reduced-density amorphous InGaZnO4 (ρ = 5.24 g cm⁻³), O atom (neighbours Ga at 1.82 Å (which has 4 O), Ga at 1.85 Å (4 O), Zn at 1.94 Å (4 O)), defect-free, melt-quenched sample 7
functional: r²SCAN
remark: not checked against measurements; a learned potential made the glass
initial-state chemical shift of the O 1s binding energy from its mean in the defect-free film: 0.39 eV